Task: estimate the TASK result for Mg₂ZnO₃(100) surface (space group Cmc2₁, No. 36) (14.7 Å film).
Answer: valence band maximum below the vacuum level 5.32 eV